Calculated properties

Ge_Ga in Nb6CrGa2 (P31m, #157) (1 out of 6) was studied in HSE06 hybrid DFT, where its D(E) averaged from about 0.4 eV below to about 0.4 eV above EF equals 0.639 states/eV per atom.
Al10AsP7Sb2 (Pm, #6) was studied in r2SCAN meta-GGA, where its D(E) averaged from about 0.4 eV below to about 0.4 eV above EF equals 0.231 states/eV per atom.
Within BEEF-vdW, Co_Ni in BaNiSnGe2 (I4mm, #107) (1 out of 5) is found to have a D(E) averaged from about 0.4 eV below to about 0.4 eV above EF of 0.458 states/eV per atom.
Within DFT (PBEsol), neutral B_i in NbCo5 (F-43m, #216) (24-site supercell) is found to have a D(E) averaged from about 0.4 eV below to about 0.4 eV above EF of 1.300 states/eV per atom, a spin polarization near the Fermi level of -46.18 %, a M_tot per cell of 17.95 Bohr magnetons and a highest spin moment of any atom of 1.630 Bohr magnetons.
ScIrO4 (P2_1/c, #14) was studied in HSE06 hybrid DFT, where its D(E) averaged from about 0.4 eV below to about 0.4 eV above EF equals 0.302 states/eV per atom.
CaY3Bi4 (P2/c, #13) was studied in vdW-DF3-opt2, where its D(E) averaged from about 0.4 eV below to about 0.4 eV above EF equals 0.433 states/eV per atom.
Within DFT (PBEsol), Y3Pd2Zn (P4/mmm, #123) is found to have a D(E) averaged from about 0.4 eV below to about 0.4 eV above EF of 0.701 states/eV per atom.
Within DFT (PBEsol), Y_Rh in A15 Cr3Rh (Pm-3n, #223) (x_Y = 12.5%) is found to have a D(E) averaged from about 0.4 eV below to about 0.4 eV above EF of 1.346 states/eV per atom.
Within DFT-LDA, Fe_Ni in VNiP (P-62m, #189) (1 out of 9) (remark: doubtful: the average over energy may be far from the value at the Fermi level itself, and can even change the other way) is found to have a D(E) averaged from about 0.4 eV below to about 0.4 eV above EF of 0.952 states/eV per atom.
A neutral W vacancy in NbWSi2C4 (P3m1) (32-atom cell) was studied in vdW-DF-C09, where its D(E) averaged from about 0.4 eV below to about 0.4 eV above EF equals 0.299 states/eV per atom.
N_S (site 5 of 10) in Ta2NbMo2S10 (P1, #1) (1 out of 20) was studied in r²SCAN+rVV10+SOC, where its D(E) averaged from about 0.4 eV below to about 0.4 eV above EF equals 0.311 states/eV per atom.
Within rev-vdW-DF2, a neutral Zr vacancy in ZrTa3Nb4 (P4/mmm) (32-atom cell) is found to have a D(E) averaged from about 0.4 eV below to about 0.4 eV above EF of 1.275 states/eV per atom.